Computed values

According to DFT (r2SCAN), a neutral N monovacancy (site 4 of 6) in Hf3Ti2VN6 [P3m1] (48-site supercell) has a mean outward shift of the defect site's first shell of neighbours of 0.041 Å and a largest shift of a host atom of 0.076 Å.